When a vanadium substitutional on Ge in tetragonal GeO₂ (charge 0, spin 1/2, about D2h symmetry, nucleus: Ge with 6 O at 1.87 to 1.91 Å, 3.44 Å from the atom with the most spin, mean of 4 alike) is calculated with r²SCAN on HSE06 geometries (remark: the isotropic part lacks core polarization), the isotropic ⁷³Ge hyperfine coupling a is -0.91 MHz and the axial ⁷³Ge hyperfine coupling b (A∥ = a + 2b) is -0.06 MHz.
When an Au substitutional on Si (AuSi) in zinc-blende Si₀.₅Ge₀.₅ (an ordered alloy, charge 0, spin 1/2, about Cs symmetry, nucleus: Ge with 3 Si at 2.35 to 2.43 Å and 1 Au at 2.47 Å, 3.9 Å from the atom with the most spin) is calculated with r²SCAN on HSE06 geometries (remark: not the lowest state that a search found; the ground state is unsure; sensitive to the k-mesh; rough, as it's sensitive to the k-mesh; the isotropic part lacks core polarization), the isotropic ⁷³Ge hyperfine coupling a is 21.5 MHz and the axial ⁷³Ge hyperfine coupling b (A∥ = a + 2b) is 4.77 MHz.
We ran r²SCAN on HSE06 geometries on C on Ge's site next to N on Ge's site in diamond-cubic Ge in Fd-3m (at the measured lattice, charge -2, spin 1/2, about C1 symmetry, nucleus: Ge with 4 Ge at 2.45 to 2.48 Å, 4.32 Å from the atom with the most spin) (remark: probably depends on the cell's size; the isotropic part lacks core polarization) and found that its isotropic ⁷³Ge hyperfine coupling a is -8.64 MHz and its axial ⁷³Ge hyperfine coupling b (A∥ = a + 2b) is -2.17 MHz.